{"compound": "CsHg", "space_group": "P-1", "method": "DFT-HSE06", "density of states within about 0.4 eV of the Fermi level [states/eV per atom]": 0.608}
{"compound": "Co1 Pt1 Zr4", "space_group": "P4/mcc, No. 124", "system": "(1 0 1) facet, 4.1 Å film", "method": "DFT-PBEsol", "density of states within about 0.2 eV of the Fermi level [states/eV per atom]": 1.286}
{"compound": "Al1 Ga3 N2 P2", "space_group": "R3m, No. 160", "system": "C-on-N substitution (CN) (next to 4 Ga), 25% C", "method": "HISS", "density of states within about 0.4 eV of the Fermi level [states/eV per atom]": 0.114}
{"compound": "Au8 In3", "space_group": "C2/m, No. 12", "method": "DFT-PBEsol", "density of states within about 0.4 eV of the Fermi level [states/eV per atom]": 0.294}
{"compound": "S4 Sn1 Te1", "space_group": "Pmn21, No. 31", "system": "atomically thin sheet, 3 layers", "method": "TASK", "hole mass (harmonic mean over directions) [m_e]": 0.602}
{"compound": "Au5 Cu6 Mn1", "space_group": "Immm, No. 71", "system": "(0 0 1) facet, 17.8 Å film", "method": "DFT-HSE06", "theoretical band gap [eV]": 0.00}
{"compound": "Cd3 Mg2 S6 Zn1", "space_group": "P3m1, No. 156", "system": "In-on-Cd substitution (InCd) (site 1 of 3), 1 in 12", "method": "DFT-HSE06", "remark": "doubtful: it includes the strain energy of another functional's geometry", "substitution energy [eV]": 1.44}
{"compound": "Ba1 Ga1 Ir1 O6", "space_group": "P312, No. 149", "system": "(11-20) facet, 10.4 Å film", "method": "DFT (LDA)", "ionization potential [eV]": 5.74}
{"compound": "Ge2 Mg1 Sr1 Zn2", "space_group": "P-3m1, No. 164", "system": "neutral antisite Mg on the Ge sublattice (MgGe), 24-atom cell, from the pure elements", "method": "DFT-PBEsol", "defect formation energy [eV]": 1.39}
{"compound": "Hf2 Se4 Te2 Ti1", "space_group": "C2/m, No. 12", "system": "atomically thin sheet, 2 layers", "method": "rVV10", "cleavage energy [J/m²]": 0.41}
{"compound": "Sb2 Se2 Te1", "space_group": "R-3m, No. 166", "system": "P-on-Se substitution (PSe), 1 in 14", "method": "PBEsol+D3(BJ)", "remark": "doubtful: it includes the strain energy of another functional's geometry", "substitution energy [eV]": 1.02}
{"compound": "Po1 Ti1", "space_group": "P63/mmc, No. 194", "system": "(10-10) facet, 12.9 Å film", "method": "DFT-r2SCAN", "work function [eV]": 3.91}
{"compound": "Al1 B2 Bi1 O6", "space_group": "C2, No. 5", "method": "SevenNet-0 (machine-learned potential)", "bulk modulus [GPa]": 26}
{"compound": "Ca2 Nb3 O8", "space_group": "C2/m, No. 12", "system": "neutral Nb vacancy defect (VNb) (site 2 of 2), 26-atom cell", "method": "DFT (LDA)", "remark": "doubtful: a missing or small moment may come from starting with too little spin, or none", "density of states within about 0.4 eV of the Fermi level [states/eV per atom]": 0.116}
{"compound": "Br1 I1 K1 Rb1", "space_group": "P4/mmm, No. 123", "system": "(1 1 0) facet, 6.9 Å film", "method": "DFT-r2SCAN", "ionization potential [eV]": 6.04}
{"compound": "Al1 In2 N8 Sc5", "space_group": "C222, No. 21", "method": "DFT-r2SCAN", "lattice constant a [Å]": 6.365, "lattice constant b [Å]": 8.964, "lattice constant c [Å]": 6.370}